First-principles data

At the r2SCAN+U level, CuFeTeO₆ (P4₂nm, #102) shows a bulk over shear modulus of 2.00, a longitudinal sound speed of 7.38 km/s, a transverse sound speed of 4.04 km/s, a mean sound speed of 4.50 km/s, a Debye temperature of 612 K and a minimum lattice thermal conductivity of 1.8 W/(m K).

At the r²SCAN level, Y₂Pt₄Ga₃ (Cmce, #64) shows an interband ε2 (0.5 eV) of 61, an interband ε2 (0.75 eV) of 51, an interband ε2 (1 eV) of 42, an interband ε2 (1.25 eV) of 27, an interband ε2 (1.5 eV) of 22 and an interband ε2 (2 eV) of 17.

According to r²SCAN, Ca₂Ag₆Ga (R3̄m, #166) has a shear modulus of 20.9 GPa, a Young's modulus of 57.1 GPa, a Poisson ratio of 0.36, a density of 7.10 g/cm³, a hydrostatic bulk modulus of 69.9 GPa and a universal anisotropy index of 0.34.

At the r²SCAN level, Mn₃Co (P4/mmm, #123) shows a nearest neighbours (Mn–Co) of 2.52 Å and a nearest neighbours (Mn–Mn) of 2.62 Å.

At the r²SCAN level, ZrNi2Pd (P4/mmm) shows an absorption of a small sphere in water (400 to 700 nm) of 7.4 μm²/μm³ and an absorption of a small sphere in water (700 to 1350 nm) of 1.5 μm²/μm³.

At the r²SCAN level, La₂Pd₃PtZn₄ (P4̄m2, #115) shows a volume of 19.3 Å³ per atom.

According to r²SCAN, Sr2Pd6BAs (R-3m) has a formation energy of -0.65 eV per atom.

At the r²SCAN level, Ca2PdPtSn4 (Amm2) shows a reflectance (450 nm) of 52 %, a reflectance (550 nm) of 52 %, a reflectance (633 nm) of 50 % and a reflectance (650 nm) of 50 %.